Formula; Symmetry; Method; net spin moment [μ_B/atom]
Li₂NbOsO₆; R3; DFT (PBE); 0.23